Q: What does PBEsol give for neutral Na on the La site in La1 Na1 O6 Zr2 [Imm2, orthorhombic] (40-atom cell, from the pure elements)?
A: The formation energy is 8.1 eV.

Task: estimate the LDA result for neutral P on the Al site (next to 2 As, 1 P and 1 Sb) in ordered AlP0.25As0.5Sb0.25 [Pmm2, orthorhombic] (32-atom cell, from the pure elements) (remark: doubtful: it includes the strain energy of another functional's geometry).
Answer: formation energy 2.5 eV

Task: estimate the PET-OMat-S (machine-learned potential) result for neutral Hf on the Nb site in Hf2 N5 Nb1 Ti2 [Imm2, orthorhombic] (50-atom cell, from the pure elements).
Answer: formation energy -1.8 eV

Q: What does MACE-MPA-0+D3(BJ) (machine-learned potential) give for neutral In on the Li site in In1 Li1 O2 [P4/nmm, tetragonal] (under +1.5% of biaxial strain in the (001) plane (on the ordered crystal's own axes), 32-atom cell, from the pure elements)?
A: The formation energy is 2.3 eV.

Q: What does r²SCAN give for a neutral Ti-on-Hf antisite in HfTiCO [R3m] (28-atom cell, from the pure elements)?
A: The formation energy is 0.0 eV.

Q: What does r²SCAN give for neutral Al on the As site (next to 4 Ga) in Al1 As3 Ga2 [P3m1, trigonal] (24-atom cell, from the pure elements) (remark: doubtful: it includes the strain energy of another functional's geometry)?
A: The formation energy is 2.5 eV.

Task: estimate the PBE result for a neutral P-site vacancy in ordered Ga0.5Al0.5P0.5Sb0.5 [R3m, rhombohedral] (28-atom cell, from the pure elements).
Answer: formation energy 2.6 eV

Task: estimate the PBE+D3 result for a neutral Se-site vacancy (site 2 of 3) in Mg3 O1 Se5 Zn3 [R3, rhombohedral] (24-atom cell, from the pure elements) (remark: doubtful: it includes the strain energy of another functional's geometry).
Answer: formation energy 3.2 eV

Q: What does SevenNet-l3i5 (machine-learned potential) give for neutral O in an interstitial position in ordered Zr0.5Ti0.5H2 [C2/m, monoclinic] (24-atom cell, from the pure elements) (remark: doubtful)?
A: The formation energy is -2.4 eV.

Task: estimate the SCAN result for neutral Li in an interstitial position in ordered Si0.5Sn0.25Ge0.25 [P-4m2, tetragonal] (32-atom cell, from the pure elements) (remark: doubtful: it includes the strain energy of another functional's geometry).
Answer: formation energy 0.1 eV

Q: What does LDA give for a neutral Al-site vacancy in α-AlF3 [R-3c, rhombohedral] (32-atom cell, F-rich) (remark: doubtful: it includes the strain energy of another functional's geometry)?
A: The formation energy is 3.6 eV.

Task: estimate the SevenNet-l3i5+D3(BJ) (machine-learned potential) result for a neutral In vacancy (site 2 of 5) in In5AlN6 [P3m1] (36-atom cell, from the pure elements).
Answer: formation energy 6.8 eV

Q: What does LDA give for a neutral Ge vacancy in rutile GeO2 [P42/mnm] (24-atom cell, O-rich)?
A: The formation energy is 6.1 eV.

Q: What does PBE give for a neutral Zn-on-S antisite (site 5 of 6) in CdZnS2 [Pm] (24-atom cell, from the pure elements)?
A: The formation energy is 4.0 eV.

Q: What does PBE give for a neutral Sn-site vacancy (3-fold site) in As3 Mg2 Sn2 [R3m, rhombohedral] (28-atom cell, from the pure elements)?
A: The formation energy is 0.8 eV.

Q: What does LDA give for neutral Ga on the S site in a sheet of Ga1 S1 (36-atom cell, S-rich) (remark: doubtful: it includes the strain energy of another functional's geometry)?
A: The formation energy is 5.0 eV.

Q: What does r²SCAN give for neutral Al on the In site (next to 1 As and 3 Sb) in ordered In0.4Al0.6As0.4Sb0.6 [Cm, monoclinic] (30-atom cell, from the pure elements)?
A: The formation energy is -0.2 eV.

Q: What does PBEsol give for a neutral Se-on-Te antisite (site 1 of 2) in Ge4SSeTe2 [Pm] (under -1.5% of biaxial strain in the (010) plane (on the ordered crystal's own axes), 32-atom cell, from the pure elements)?
A: The formation energy is -0.4 eV.

Q: What does vdW-DF-C09 give for a neutral Cd vacancy in CdSnF6 [R-3] (32-atom cell, from the pure elements) (remark: doubtful: it includes the strain energy of another functional's geometry)?
A: The formation energy is 9.1 eV.

Q: What does r2SCAN+D3(BJ)-ATM give for a neutral Ga-site vacancy in ordered Al0.5Ga0.5N [P-4m2, tetragonal] (32-atom cell, from the pure elements) (remark: doubtful: the cell, or its vacuum, may be too small for this result)?
A: The formation energy is 7.3 eV.

Q: What does PBE+D3 give for a neutral N-site vacancy (site 3 of 4) in ordered Ga0.75Al0.25N [Pm, monoclinic] (32-atom cell, from the pure elements) (remark: doubtful: it includes the strain energy of another functional's geometry)?
A: The formation energy is 4.3 eV.

Q: What does PBEsol give for neutral C on the Si site (site 1 of 2) in C3 Nb1 Si2 [P3m1, trigonal] (24-atom cell, from the pure elements)?
A: The formation energy is 3.7 eV.

Task: estimate the PET-OMat-S (machine-learned potential) result for a neutral Au vacancy (next to 2 Ag, 6 Au and 3 In) in Au3AgIn [P3m1] (30-atom cell, from the pure elements).
Answer: formation energy 0.6 eV

Task: estimate the PBEsol result for a neutral Be-site vacancy in B1 Be1 Ti1 [P-6m2, hexagonal] (24-atom cell, from the pure elements) (remark: doubtful: it includes the strain energy of another functional's geometry).
Answer: formation energy 2.7 eV

Q: What does PET-MAD-S 1.6 (machine-learned potential) give for a neutral C-on-N antisite in Nb2CN [Pmm2] (32-atom cell, from the pure elements)?
A: The formation energy is 2.2 eV.

Q: What does LDA give for a neutral Fe-on-P antisite in FePI [Pmn21] (24-atom cell, from the pure elements) (remark: doubtful: it includes the strain energy of another functional's geometry)?
A: The formation energy is 2.8 eV.

Q: What does r²SCAN give for a neutral Mg-site vacancy in Bi1 K1 Mg1 [P4/nmm, tetragonal] (24-atom cell, from the pure elements)?
A: The formation energy is 2.3 eV.

Q: What does MACE-MPA-0+D3(BJ) (machine-learned potential) give for a neutral O-site vacancy (site 1 of 4) in Hf1 O8 Si1 Sn2 [Cmm2, orthorhombic] (24-atom cell, from the pure elements)?
A: The formation energy is 4.9 eV.

Q: What does LDA give for a neutral S vacancy (next to 4 Zn) in MgZn2S3 [P3m1] (24-atom cell, from the pure elements)?
A: The formation energy is 4.1 eV.

Q: What does PBEsol give for a neutral Hg self-interstitial in Hg5 In2 Te8 [I-4m2, tetragonal] (30-atom cell, from the pure elements) (remark: doubtful)?
A: The formation energy is 0.9 eV.

Q: What does rev-vdW-DF2 give for a neutral S-site vacancy (site 1 of 4) in Mo3 S8 Sn1 [P-6m2, hexagonal] (36-atom cell, from the pure elements)?
A: The formation energy is 3.5 eV.

Q: What does SevenNet-0 (machine-learned potential) give for neutral Sb on the As site in ordered GaSb0.5As0.5 [P-4m2, tetragonal] (32-atom cell, from the pure elements)?
A: The formation energy is 0.4 eV.